strontium pyroborate (P2<sub>1</sub>/c), positive charge carriers (holes) | r²SCAN + spin-orbit coupling (remark: The holes are so heavy that they may hop rather than move in bands, which the calculation assumes) | Seebeck coefficient α for a doping density of 1e+18/cm³ at 900 K 788 uV/K | Seebeck coefficient α for a doping density of 1e+19/cm³ at 900 K 590 uV/K | Seebeck coefficient α for a doping density of 1e+20/cm³ at 900 K 392 uV/K | Seebeck coefficient α for a doping density of 1e+21/cm³ at 900 K 192 uV/K
RuTe2 (Pa-3), electrons | HSE06 + spin-orbit coupling | Seebeck coefficient α for a doping density of 1e+18/cm³ at 900 K -273 uV/K | Seebeck coefficient α for a doping density of 1e+19/cm³ at 900 K -278 uV/K | Seebeck coefficient α for a doping density of 1e+20/cm³ at 900 K -120 uV/K
AlInZnTeSe<sub>3</sub> (P1), positive charge carriers (holes) | HSE06 + spin-orbit coupling | Seebeck coefficient α for a doping density of 1e+18/cm³ at 900 K 657 uV/K | Seebeck coefficient α for a doping density of 1e+19/cm³ at 900 K 460 uV/K | Seebeck coefficient α for a doping density of 1e+20/cm³ at 900 K 272 uV/K | Seebeck coefficient α for a doping density of 1e+21/cm³ at 900 K 121 uV/K
Ag<sub>4</sub>K<sub>2</sub>S<sub>3</sub> (C2/m), positive charge carriers (holes) | r²SCAN + spin-orbit coupling (remark: The undoped crystal's own electrons and holes change the coefficient by 10 μV/K or more up to 10¹⁹ per cm³ at 600 K and up to 10¹⁹ at 900 K, and the second set's often at heavier doping and lower temperature too. Those values hang on the gap, and on giving electrons and holes the same relaxation time. r2SCAN usually makes a gap too narrow. HSE06 gives these bands a gap of 0.88 eV) | Seebeck coefficient α for a doping density of 1e+18/cm³ at 900 K 32 uV/K | Seebeck coefficient α for a doping density of 1e+19/cm³ at 900 K 212 uV/K | Seebeck coefficient α for a doping density of 1e+20/cm³ at 900 K 226 uV/K | Seebeck coefficient α for a doping density of 1e+21/cm³ at 900 K 79 uV/K